Simulation summary

1. CdAs2 (space group I4122), Hf substituting for Cd, 1 in 8: rSCAN (remark: doubtful) total magnetization of the cell 0.149 μ_B, maximum atom-resolved spin moment 0.070 μ_B
2. monoclinic AgInO8Se2 (space group C2/m, no. 12), neutral selenium self-interstitial (Se(i)), 36-site supercell, all Δμ = 0 relative to the elemental phases: PBEsol E_form 0.8 eV